Computed values

We ran DFT (PBEsol) on γ''-FeN and found that its density of states within about 0.4 eV of the Fermi energy is 0.657 states/eV per atom.

We ran DFT-LDA on Bi_Sb in Hf3Sb (No. 194) (1-in-6 replacement) and found that its density of states within about 0.4 eV of the Fermi energy is 1.007 states/eV per atom.

We ran DFT (PBEsol) on In_Al in Al (No. 225) (6.25% In doping) and found that its density of states within about 0.4 eV of the Fermi energy is 0.399 states/eV per atom.

When TaW6Mo (No. 10) is calculated with DFT-LDA, the density of states within about 0.4 eV of the Fermi energy is 0.443 states/eV per atom.

We ran DFT (PBE) on Y3Cu2 (No. 176) and found that its density of states within about 0.4 eV of the Fermi energy is 1.119 states/eV per atom.

We ran DFT (PBE) on InAlPSb (No. 156) and found that its density of states within about 0.4 eV of the Fermi energy is 0.122 states/eV per atom.

When Ag2As2S3TeSe2 (No. 8) is calculated with DFT (PBE), the density of states within about 0.4 eV of the Fermi energy is 0.296 states/eV per atom.

We ran rev-vdW-DF2 on Mg5Hg3 (P63/mcm) and found that its density of states within about 0.4 eV of the Fermi energy is 0.313 states/eV per atom.

When P_N (next to 2 Nb and 4 Ti) in Ti2Nb2CN3 (No. 139) (1-in-12 replacement) is calculated with DFT-LDA, the density of states within about 0.4 eV of the Fermi energy is 0.423 states/eV per atom.

We ran DFT (PBEsol) on BaSi2 (No. 191) and found that its density of states within about 0.4 eV of the Fermi energy is 0.528 states/eV per atom.

When Vac_Ti (q = 0) in Ti2MoAl (No. 225) (32-atom simulation cell) is calculated with DFT (PBEsol), the density of states within about 0.4 eV of the Fermi energy is 0.777 states/eV per atom.

We ran DFT (PBE) on IrRh4Al5 (No. 83) (remark: doubtful) and found that its density of states within about 0.4 eV of the Fermi energy is 0.276 states/eV per atom.